La₂YHf (Pmmm) was studied in r2SCAN+SOC, where its E_form equals 0.19 eV/atom.
HfAgGa (Amm2) was studied in r2SCAN+SOC, where its E_form equals -0.26 eV/atom.
Ti₄GaGe (P-6m2) was studied in HSE06, where its E_form equals -0.54 eV/atom.
Pd5SiAs (P4/mmm) was studied in HSE06, where its E_form equals -0.56 eV/atom.
Within r2SCAN, P₄Se₃ (R-3m) (remark: doubtful: it includes the strain energy of another functional's geometry) is found to have an E_form of 0.14 eV/atom.
Cs₂KH₆N₃ (Cm) was studied in PBEsol, where its E_form equals -0.38 eV/atom.
Within r2SCAN, Tl₃BO₃ (P6₃/m) is found to have an E_form of -1.45 eV/atom.
Within optB88-vdW, Ba4SbSe2Br (I4/mmm) is found to have an E_form of -1.94 eV/atom.